Calculated properties

- monoclinic Ag3Cs3S8Ta2 (C2): r2SCAN+rVV10 shortest Ta–S bond length 2.26 Å, shortest Ag–S bond length 2.52 Å, shortest Cs–S bond length 3.46 Å
- PuPdPb (P63/mmc): DFT-r2SCAN shortest Pd–Pb bond length 2.89 Å, shortest Pu–Pu bond length 3.10 Å
- orthorhombic copper(II) tantalate (Immm): r2SCAN+U shortest Ta–O bond length 1.94 Å, shortest Cu–O bond length 1.97 Å
- tetragonal Al3Rh4Sc (P4/mmm): DFT-r2SCAN shortest Rh–Al bond length 2.59 Å, shortest Sc–Rh bond length 2.67 Å
- triclinic C18H26N4O12Zn (P-1): r2SCAN+rVV10 shortest N–Zn bond length 2.04 Å
- Hf2AgN (Cmcm): DFT-r2SCAN shortest Hf–N bond length 2.21 Å, shortest Ag–Ag bond length 2.72 Å
- orthorhombic CoMo5Ta6 (Immm): DFT-r2SCAN shortest Ta–Mo bond length 2.73 Å, shortest Ta–Co bond length 2.76 Å
- monoclinic AsS2Se3Sn6 (C2/m): r2SCAN+rVV10 shortest Sn–As bond length 2.87 Å, shortest Sn–S bond length 2.87 Å, shortest Sn–Se bond length 2.90 Å
- monoclinic CrLi4O6Ta (C2): r2SCAN+U shortest Cr–O bond length 1.99 Å, shortest Ta–O bond length 1.99 Å, shortest Li–O bond length 2.05 Å
- monoclinic Ni5Zn (C2/m): DFT-r2SCAN shortest Ni–Ni bond length 2.44 Å, shortest Zn–Zn bond length 2.50 Å
- monoclinic Mn2Na3Se4 (C2/c): r2SCAN+rVV10 shortest Mn–Se bond length 2.44 Å, shortest Na–Se bond length 2.90 Å
- thallium indium disulfide-III (P63/mmc): DFT-r2SCAN shortest In–S bond length 2.65 Å, shortest Tl–S bond length 3.21 Å
- BiAuOTe (P4/nmm): DFT-r2SCAN shortest Bi–O bond length 2.36 Å, shortest Au–Au bond length 2.87 Å, shortest Au–Te bond length 2.92 Å
- cubic SSe3Y4 (Pm-3m): DFT-r2SCAN shortest Y–S bond length 2.85 Å, shortest Y–Se bond length 2.85 Å
- trigonal BaO6PuSc (P-31c): r2SCAN+U shortest Pu–O bond length 2.00 Å, shortest Sc–O bond length 2.11 Å, shortest Ba–O bond length 2.70 Å
- cubic Al3Co3Si4 (Im-3m): DFT-r2SCAN shortest Co–Si bond length 2.30 Å, shortest Co–Al bond length 2.41 Å
- orthorhombic Au10Pt2Sr (Fmmm): DFT-r2SCAN shortest Pt–Au bond length 2.73 Å, shortest Au–Au bond length 2.75 Å, shortest Sr–Au bond length 3.20 Å
- monoclinic C14H14N4S4 (C2/c): r2SCAN+rVV10 shortest C–H bond length 1.08 Å, shortest C–N bond length 1.30 Å, shortest C–C bond length 1.39 Å, shortest C–S bond length 1.73 Å
- orthorhombic BiPd2Sr (Pna21): DFT-r2SCAN shortest Pd–Bi bond length 2.73 Å, shortest Sr–Pd bond length 3.16 Å
- monoclinic Ag2Rb2S4Th (C2/m): r2SCAN+rVV10 shortest Ag–S bond length 2.55 Å, shortest Th–S bond length 2.80 Å, shortest Rb–S bond length 3.36 Å
- Na3Rh2VS6 (C2/m): DFT-r2SCAN shortest Rh–S bond length 2.41 Å, shortest V–S bond length 2.46 Å, shortest Na–S bond length 2.80 Å
- cubic diiron arsenide (F-43m): DFT-r2SCAN shortest Fe–As bond length 2.41 Å, shortest Fe–Fe bond length 2.41 Å
- monoclinic Ca3Na2O6Pu (C2/m): r2SCAN+U shortest Pu–O bond length 2.25 Å, shortest Ca–O bond length 2.32 Å, shortest Na–O bond length 2.46 Å
- monoclinic IO8RbV2 (C2/m): DFT-r2SCAN shortest V–O bond length 1.61 Å, shortest I–O bond length 2.05 Å, shortest Rb–O bond length 2.98 Å
- MgZnMn4S8 (C2/m): DFT-r2SCAN shortest Mn–S bond length 2.37 Å, shortest Zn–S bond length 2.51 Å, shortest Mg–S bond length 2.55 Å
- trigonal Al2Cu3Pt4 (P-3m1): DFT-r2SCAN shortest Cu–Cu bond length 2.49 Å, shortest Cu–Al bond length 2.52 Å, shortest Pt–Al bond length 2.57 Å, shortest Pt–Cu bond length 2.58 Å
- rhombohedral F3SSr3 (R-3): DFT-r2SCAN shortest Sr–F bond length 2.49 Å, shortest Sr–S bond length 2.99 Å
- orthorhombic CuHf2LaP4 (Cmcm): DFT-r2SCAN shortest Cu–P bond length 2.27 Å, shortest Hf–P bond length 2.60 Å, shortest La–P bond length 2.89 Å
- monoclinic MnN6P2Pa (C2/c): DFT-r2SCAN shortest P–N bond length 1.61 Å, shortest Mn–N bond length 1.96 Å, shortest Pa–N bond length 2.17 Å
- Zr4CoGa (P4/mcc): DFT-r2SCAN shortest Ga–Ga bond length 2.72 Å, shortest Zr–Co bond length 2.72 Å
- monoclinic BBaNaSe3 (C2/m): r2SCAN+rVV10 shortest B–Se bond length 1.94 Å, shortest Na–Se bond length 2.84 Å, shortest Ba–Se bond length 3.34 Å
- tetragonal AgPt2Rh (P4/mmm): DFT-r2SCAN shortest Rh–Pt bond length 2.73 Å, shortest Ag–Ag bond length 2.77 Å